Computed values

At the DFT (r2SCAN) level, CrUS3 (Pnma) shows an absolute local spin moment on Cr including SOC of 3.12 Bohr magnetons, an absolute local spin moment on U including SOC of 2.14 Bohr magnetons and a net spin magnetic moment including spin–orbit interaction of 5.87 μB per formula unit.
According to r²SCAN+rVV10, RbAuPuSe3 (Cmcm) has an absolute local spin moment on Pu including SOC of 4.10 Bohr magnetons.
At the r²SCAN+U level, Ra2YCu2CoO7 (Pmmm) shows an absolute local spin moment on Cu including SOC of 0.49 Bohr magnetons and an absolute local spin moment on Co including SOC of 1.69 Bohr magnetons.
According to r²SCAN+U, BaGaWO5 (C2/c) has an absolute local spin moment on W including SOC of 0.44 Bohr magnetons.
According to DFT (r2SCAN), Ce3Ir2B2N3 (I4/mmm) has an absolute local spin moment on Ce including SOC of 0.71 Bohr magnetons and a net spin magnetic moment including spin–orbit interaction of 2.42 μB per formula unit.
According to r²SCAN+U, LiNiIrO4 (Imma) has an absolute local spin moment on Ni including SOC of 1.55 Bohr magnetons, an absolute local spin moment on Ir including SOC of 0.73 Bohr magnetons and a net spin magnetic moment including spin–orbit interaction of 0.09 μB per formula unit.
At the r²SCAN+U level, RbUReO6 (Imm2) shows an absolute local spin moment on U including SOC of 0.87 Bohr magnetons and an absolute local spin moment on Re including SOC of 0.24 Bohr magnetons.
According to DFT (r2SCAN), CoNi14Ir (Amm2) has an absolute local spin moment on Co including SOC of 2.04 Bohr magnetons, an absolute local spin moment on Ir including SOC of 0.70 Bohr magnetons and a net spin magnetic moment including spin–orbit interaction of 13.15 μB per formula unit.
According to DFT (r2SCAN), SrCa2SbO6 (R-3) has an absolute local spin moment on O including SOC of 0.16 Bohr magnetons and a net spin magnetic moment including spin–orbit interaction of 1.00 μB per formula unit.
According to r²SCAN+rVV10, TlMnNpTe3 (P21/m) has an absolute local spin moment on Mn including SOC of 4.22 Bohr magnetons and an absolute local spin moment on Np including SOC of 3.64 Bohr magnetons.
At the r²SCAN+rVV10 level, Pu2NSCl2 (Pmc21) shows an absolute local spin moment on N including SOC of 0.25 Bohr magnetons and a net spin magnetic moment including spin–orbit interaction of 8.68 μB per formula unit.
At the r²SCAN+U+rVV10 level, Cs3TlCr2Br9 (P-3m1) shows an absolute local spin moment on Cr including SOC of 3.31 Bohr magnetons.
According to DFT (r2SCAN), Gd2ReC2 (Pnma) has an absolute local spin moment on Gd including SOC of 6.98 Bohr magnetons.
According to DFT (r2SCAN), SrRhSbO6 (P312) has an absolute local spin moment on Rh including SOC of 0.90 Bohr magnetons.
According to DFT (r2SCAN), Ba3Rh2IrO9 (R-3m) has an absolute local spin moment on Rh including SOC of 0.15 Bohr magnetons and a net spin magnetic moment including spin–orbit interaction of 1.00 μB per formula unit.
At the DFT (r2SCAN) level, Zr3Co2Sn3 (Cmcm) shows an absolute local spin moment on Co including SOC of 1.26 Bohr magnetons.
At the r²SCAN+U level, BiMnGaO5 (Pbam) shows an absolute local spin moment on Mn including SOC of 2.59 Bohr magnetons.
According to r²SCAN+U, KNp2Cl8 (P-1) has an absolute local spin moment on Np including SOC of 3.19 Bohr magnetons and a net spin magnetic moment including spin–orbit interaction of 6.74 μB per formula unit.
At the r²SCAN+U+rVV10 level, NiPtCl6 (P-31c) shows an absolute local spin moment on Ni including SOC of 1.67 Bohr magnetons.
At the r²SCAN+U level, FeSnSbO6 (P42nm) shows an absolute local spin moment on Fe including SOC of 4.05 Bohr magnetons.
At the DFT (r2SCAN) level, HfNiIrIn (F-43m) shows an absolute local spin moment on Ni including SOC of 0.58 Bohr magnetons.
According to r²SCAN+rVV10, TaNb2WTe8 (Imm2) has an absolute local spin moment on Ta including SOC of 0.14 Bohr magnetons and an absolute local spin moment on W including SOC of 0.18 Bohr magnetons.
At the DFT (r2SCAN) level, HfCuAu (P4/mmm) shows an absolute local spin moment on Hf including SOC of 0.13 Bohr magnetons.
At the DFT (r2SCAN) level, TiFeIr4Zn2 (P4/mmm) shows an absolute local spin moment on Fe including SOC of 3.40 Bohr magnetons, an absolute local spin moment on Ir including SOC of 0.27 Bohr magnetons and a net spin magnetic moment including spin–orbit interaction of 4.29 μB per formula unit.